LC-ωPBE + transition-state theory with a kT/h prefactor gives a Si dangling bond (backed by three Si, a centre of the Pb family) near the interface of SiO₂/Si(001) (0.9 Å into the Si from interface 1, total charge 0, reaction: Si• + H2 → Si-H + H) (remark: one path at one site in one model; the released atom ends up bonded, not free; the products have a lower arrangement; the same calculation in HSE06 missed its lab check) a log10 k_−1 (k_−1 in s⁻¹, reverse step, ZPE-corrected) at 125 °C of 4.9 and a log10 k_−1 (k_−1 in s⁻¹, reverse step, ZPE-corrected) at 400 °C of 8.4.
harmonic transition-state theory on rev-vdW-DF2 gives the reaction Ru(acac)3* → Ru(acac)2* + acac* on Al-terminated RuAl(100) precovered with 1.9 CH3CH(CH2)CH3 per nm² (1.61 nm² cell, acac: acetylacetonate) (remark: this method missed its lab check on clean surfaces' barriers; a lower path may have been missed; no saddle, and the path may rise further; may be too fast, as any rise to the separated fragments isn't counted) a log₁₀ of the forward rate constant k_f (s⁻¹) at 200 °C of 4.2, a log₁₀ of the forward rate constant k_f (s⁻¹) at 300 °C of 5.9 and a log₁₀ of the forward rate constant k_f (s⁻¹) at 400 °C of 7.0.